Simulation summary

| formula | system | theory | remark | result |
|---|---|---|---|---|
| gas-phase protolysis CoCp2 + HCOOH → Co(HCOO)Cp + CpH | - | r2SCAN-D4//ωB97X-D3(BJ) | the same calculation in ωB97M-V missed its lab check on transition metals' reaction enthalpies | reaction enthalpy at 298 K 61.4 kJ/mol |
| the gas-phase protolysis TaF5 + H2O2 → Ta(OOH)F4 + HF | - | CCSD(T)//ωB97X-D3(BJ) | the same calculation in ωB97M-V missed its lab check on transition metals' reaction enthalpies | reaction enthalpy at 298 K 6.8 kJ/mol |
| gas-phase reaction Mo(NMe2)6 + NH3 → Mo(NH2)(NMe2)5 + HNMe2 | - | ωB97M-V//PBE0-D3(BJ) | not checked against measurements | reaction enthalpy at 298 K 16.2 kJ/mol; Gibbs energy of reaction at 298 K and 1 bar 1 kJ/mol; Gibbs energy of reaction at 500 K and 1 bar -9 kJ/mol; Gibbs energy of reaction at 700 K and 1 bar -19 kJ/mol |
| reaction In(CH3)3(g) + SiH2Cl2(g) → In(SiHCl2)(CH3)2(g) + CH4(g) | - | PW6B95-D3(BJ)//ωB97X-D3(BJ) | not checked against measurements | reaction enthalpy at 298 K -58.7 kJ/mol |
| the gas-phase reaction MoOI3 → MoI3 + O | - | r2SCAN+rVV10//PBE0-D3(BJ) | not checked against measurements | reaction enthalpy at 298 K 627.2 kJ/mol |
| gas-phase reaction Hf(OMe)3(OEt) → HfH(OMe)3 + MeCHO | - | ωB97M-V//PBE0-D3(BJ) | not checked against measurements | reaction enthalpy at 298 K 218.9 kJ/mol; Gibbs energy of reaction at 298 K and 1 bar 172 kJ/mol; Gibbs energy of reaction at 500 K and 1 bar 136 kJ/mol; Gibbs energy of reaction at 700 K and 1 bar 100 kJ/mol |
| the gas-phase abstraction NbCl5 + SiH3 → NbCl4 + SiH3Cl | - | r2SCAN-D4//ωB97X-D3(BJ) | the same calculation in ωB97M-V missed its lab check on transition metals' reaction enthalpies | reaction enthalpy at 298 K -137.5 kJ/mol |
| gas-phase reaction CoCp(CO) + SiH(OSiH3)3 → CoH(Si(OSiH3)3)Cp(CO) | second reactant: a molecular model of a hydride; surface modeled: silica | PBE0-D3(BJ)//ωB97X-D3(BJ) | not checked against measurements; the bond is only partly broken in the product | reaction enthalpy at 298 K -83.0 kJ/mol |
| gas-phase reaction Ta(NEt)Et3 → Ta(NEt)HEt2 + C2H4 | - | ωB97M-V//PBE0-D3(BJ) | not checked against measurements | reaction enthalpy at 298 K 119.2 kJ/mol; Gibbs energy of reaction at 298 K and 1 bar 78 kJ/mol; Gibbs energy of reaction at 500 K and 1 bar 48 kJ/mol; Gibbs energy of reaction at 700 K and 1 bar 17 kJ/mol |
| gas-phase reaction WCl5 + Si(NH2)(OSiH3)3 → W(NH2)Cl4 + SiCl(OSiH3)3 | second reactant: a molecular model of an amino group on oxide; surface modeled: silicon oxynitride | PW6B95-D3(BJ)//ωB97X-D3(BJ) | not checked against measurements; strong spin-orbit coupling is left out | reaction enthalpy at 298 K -50.3 kJ/mol |
| gas-phase reaction Si(NMe2)3(NiPr2) → Si(NHiPr)(NMe2)3 + propene | - | ωB97M-V//PBE0-D3(BJ) | not checked against measurements | reaction enthalpy at 298 K 50.3 kJ/mol; Gibbs energy of reaction at 298 K and 1 bar -12 kJ/mol; Gibbs energy of reaction at 500 K and 1 bar -53 kJ/mol; Gibbs energy of reaction at 700 K and 1 bar -93 kJ/mol |
| gas-phase reaction BH2OC(CF3)(CHC(CF3)(O)) → BOC(CF3)(CHC(CF3)(O)) + H2 | - | optB88-vdW//PBE0-D3(BJ) | not checked against measurements | reaction enthalpy at 298 K 201.0 kJ/mol |
| reaction of WO2Cl2 with CH3OH to form WO2(CH3O)Cl and HCl in the gas phase | - | ωB97M-V//ωB97X-D3(BJ) | this method missed its lab check on transition metals' reaction enthalpies | reaction enthalpy at 298 K -3.5 kJ/mol; Gibbs energy of reaction at 100 °C and 1 bar -1.7 kJ/mol; Gibbs energy of reaction at 200 °C and 1 bar -0.6 kJ/mol; Gibbs energy of reaction at 300 °C and 1 bar 0.4 kJ/mol; Gibbs energy of reaction at 400 °C and 1 bar 1.4 kJ/mol |
| gas-phase reaction Zr(NMe2)3(NEtMe) → Zr(NHMe)(NMe2)3 + C2H4 | - | CCSD(T)//PBE0-D3(BJ) | not checked against measurements | reaction enthalpy at 298 K 86.3 kJ/mol |
| gas-phase ligand exchange between Si(OCH3)4 and Si2H6 to form SiH(OCH3)3 and CH3OSiH2SiH3 | - | ωB97M-V//ωB97X-D3(BJ) | not checked against measurements | reaction enthalpy at 298 K 43.0 kJ/mol; Gibbs energy of reaction at 100 °C and 1 bar 30.0 kJ/mol; Gibbs energy of reaction at 200 °C and 1 bar 26.7 kJ/mol; Gibbs energy of reaction at 300 °C and 1 bar 23.5 kJ/mol; Gibbs energy of reaction at 400 °C and 1 bar 20.2 kJ/mol |
| gas-phase reaction Al(CH3)2I → Al(CH3)I + CH3 | - | CCSD(T)//PBE0-D3(BJ) | not checked against measurements | reaction enthalpy at 298 K 339.4 kJ/mol |
| the gas-phase ligand exchange Pt(CH3)3Cp + AlH3 → PtH(CH3)3 + AlH2Cp | - | ωB97M-V//ωB97X-D3(BJ) | not checked against measurements; a species has a lower, rearranged form | reaction enthalpy at 298 K 87.4 kJ/mol; Gibbs energy of reaction at 100 °C and 1 bar 73.8 kJ/mol; Gibbs energy of reaction at 200 °C and 1 bar 70.0 kJ/mol; Gibbs energy of reaction at 300 °C and 1 bar 66.2 kJ/mol; Gibbs energy of reaction at 400 °C and 1 bar 62.3 kJ/mol |
| insertion reaction InCl3 + SiF2 → In(SiClF2)Cl2 in the gas phase | - | PW6B95-D3(BJ)//ωB97X-D3(BJ) | - | reaction enthalpy at 298 K -155.5 kJ/mol |
| gas-phase reaction SiCl(CH3)3 + Si(OOH)(OSiH3)3 → Si(CH3)3(OOSi(OSiH3)3) + HCl | second reactant: a molecular model of a hydroperoxide; surface modeled: silica | PBE0-D3(BJ)//ωB97X-D3(BJ) | not checked against measurements | reaction enthalpy at 298 K 0.5 kJ/mol |
| gas-phase reaction MoO2I → MoO2 + I | - | r2SCAN-D4//PBE0-D3(BJ) | not checked against measurements | reaction enthalpy at 298 K 314.8 kJ/mol |
| reaction of SiH(CH3)3 with HCOOH to form SiH(CH3)2(OCHO) and CH4 in the gas phase | - | PBE0-D3(BJ)//ωB97X-D3(BJ) | - | reaction enthalpy at 298 K -95.2 kJ/mol |
| abstraction IrCl3(g) + CH3(g) → IrCl2(g) + CH3Cl(g) | - | PBE0-D3(BJ)//ωB97X-D3(BJ) | the same calculation in ωB97M-V missed its lab check on transition metals' reaction enthalpies; strong spin-orbit coupling is left out | reaction enthalpy at 298 K -105.1 kJ/mol |
| the gas-phase reaction Si(tBu)F3 → SiHF3 + Me2C=CH2 | - | r2SCAN-D4//PBE0-D3(BJ) | not checked against measurements | reaction enthalpy at 298 K 120.2 kJ/mol |
| gas-phase reaction cyclo[CH2CH2CH2CH2CH2CH2CHCH] → cyclo[CH2CH2CH2CH2CH2CHCHCH] + H | - | r2SCAN+rVV10//PBE0-D3(BJ) | not checked against measurements | reaction enthalpy at 298 K 320.2 kJ/mol |
| gas-phase reaction TeHCl → Te + HCl | - | ωB97M(2)//PBE0-D3(BJ) | not checked against measurements; spin-orbit coupling is treated only roughly | reaction enthalpy at 298 K 90.0 kJ/mol |
| gas-phase reaction GeCl3(NMe2) → GeHCl3 + MeN=CH2 | - | CCSD(T)//PBE0-D3(BJ) | not checked against measurements | reaction enthalpy at 298 K 118.1 kJ/mol |
| gas-phase reaction TiCp(OMe)3 + NH3 → Ti(NH2)(OMe)3 + CpH | - | CCSD(T)//PBE0-D3(BJ) | not checked against measurements | reaction enthalpy at 298 K 70.9 kJ/mol |
| gas-phase reaction WEt5 → WHEt4 + C2H4 | - | ωB97M-V//PBE0-D3(BJ) | not checked against measurements | reaction enthalpy at 298 K 83.1 kJ/mol; Gibbs energy of reaction at 298 K and 1 bar 38 kJ/mol; Gibbs energy of reaction at 500 K and 1 bar 5 kJ/mol; Gibbs energy of reaction at 700 K and 1 bar -27 kJ/mol |
| gas-phase reaction Al(CH3CH(CH2)CH3)2(hfac) → AlH(CH3CH(CH2)CH3)(hfac) + CH3C(CH2)CH3 | hfac: hexafluoroacetylacetonate | optB88-vdW//PBE0-D3(BJ) | not checked against measurements | reaction enthalpy at 298 K 97.5 kJ/mol |
| gas-phase ligand exchange between In(CH3)3 and AlI3 to form In(CH3)2I and Al(CH3)I2 | - | PBE0-D3(BJ)//ωB97X-D3(BJ) | not checked against measurements | reaction enthalpy at 298 K -54.9 kJ/mol |
| the gas-phase reaction CH3CH2CH2CH2CH3 → CH3CH2CH2CH2 + CH3 | - | CCSD(T)//PBE0-D3(BJ) | not checked against measurements | reaction enthalpy at 298 K 370.4 kJ/mol |
| gas-phase reaction Zr(NHMe)4 → ZrH(NHMe)3 + HN=CH2 | - | r2SCAN-D4//PBE0-D3(BJ) | not checked against measurements | reaction enthalpy at 298 K 207.1 kJ/mol |